First-principles data

DFT-r2SCAN predicts that carbon incorporated on the oxygen sublattice next to magnesium incorporated on the silicon sublattice (CO–MgSi) in low quartz (silica) (most stable geometry for each charge state) (remark: depends on the cell's size; the supercell may bias an open shell's anisotropy; not checked against measurements) has a formation energy shift per percent of tensile biaxial (001) strain, q = +1, at EF = EV of 75 meV/%, a strain derivative of the defect formation energy for uniaxial stress along [100] (tensile strain positive), charge state +1, EF at the VBM, minimum over defect orientations of -21 meV/% and a maximum strain derivative of the defect formation energy over orientations, uniaxial tension along [100], charge state +1, Fermi level at the VBM of 127 meV/%.

harmonic transition-state theory on RPBE//rev-vdW-DF2 predicts that the reaction of adsorbed CoCl2 with adsorbed hydrogen to form adsorbed CoCl and adsorbed HCl on Co/Si-terminated CoSi(100) carrying 15.4 preadsorbed H atoms per nm² (slab area 1.17 × 10⁻¹⁴ cm² per cell) (remark: the program warned about an electronic state; no saddle, and the path may rise further) has a 300 °C reverse rate constant per site at unit coverages, log10(k/s⁻¹) of 4.0.

r2SCAN+rVV10 with HSE06 band edges gives the potassium interstitial (K_i) in zinc-blende indium antimonide (remark: a lower state may be missing; this method missed its lab check) a highest thermodynamically stable charge state of 1 e and a lowest stable charge state of 0.00 e.

harmonic transition-state theory on RPBE//rev-vdW-DF2 predicts that the reaction Al(dmap)* → Al* + dmap* on Al-terminated θ-CuAl2(001) precovered with 2.7 dmap per nm² (1.83 nm² cell, dmap: 1-dimethylamino-2-propoxide) (remark: the surface itself rearranges; the layer rearranges into a higher form than its reference, and a lower one may exist; the search may have missed a lower arrangement of the layer; only an estimate, as no saddle converged; may be too fast, as any rise to the separated fragments isn't counted) has a log10 of the forward rate constant in s⁻¹ at 200 °C of -9.6, a log10 of the forward rate constant in s⁻¹ at 300 °C of -6.2 and a log10 of the forward rate constant in s⁻¹ at 400 °C of -3.8.

vdW-DF2 predicts that TiF4 precursor or reactant on an unpassivated cubic TaN (100) surface, distorted (0.65 intact molecules per nm²) (remark: the same calculation in r2SCAN+rVV10 missed its lab check; the clean slab has a lower form in this method; the thin slab distorts; the surface is metastable, as it has a lower form) has an adsorption energy (negative if bound) of -3.00 eV.

DD-PBE0 on HSE06 geometries predicts that aluminum incorporated on the zirconium sublattice next to lanthanum incorporated on the hafnium sublattice (AlZr–LaHf) in ordered Hf0.5Zr0.5O2 (space group No. 7) (polar orthorhombic phase, Hf and Zr in alternate (001) planes, charge -1, spin 1/2, about C1 symmetry, nucleus: Hf with 7 O at 2.05 to 2.27 Å, 2.11 Å from the atom with the most spin) (remark: this charge is never the stable one; the isotropic part lacks core polarization) has an isotropic hyperfine coupling constant of ¹⁷⁷Hf of -22.2 MHz and a ¹⁷⁷Hf anisotropic hyperfine parameter b (A∥ = a + 2b) of 0.44 MHz.

PBEsol on HSE06 geometries predicts that silicon incorporated on the gallium sublattice next to zinc incorporated on the gallium sublattice (SiGa–ZnGa) in monoclinic gallium oxide (charge +1, spin 1/2, on the Ga site with 4 O at a mean 1.84 Å and the Ga site with 4 O at a mean 1.84 Å, about C1 symmetry, nucleus: O with 3 Ga at 1.87 to 2.01 Å, 2.4 Å from the atom with the most spin) has a ¹⁷O A_iso of -33.9 MHz, an A_dip(¹⁷O) (A∥ = A_iso + 2A_dip) of -39.7 MHz, a ¹⁷O nuclear quadrupole coupling e²Qq/h of 1.22 MHz and a net unpaired spin inside the atomic Voronoi polyhedron of 0.250 electrons.

DFT-r2SCAN predicts that ZnO (P63mc) with Ge on 2.78% of the Zn sites (1.2×10²¹ cm⁻³) (periodic array of neutral dopants, at the undoped r2SCAN lattice, site symmetry 3m) (remark: not checked against measurements; another form is close in energy, and other methods may prefer it) has a mean normal strain (εxx + εyy + εzz)/3 on freeing the cell of 0.268 %.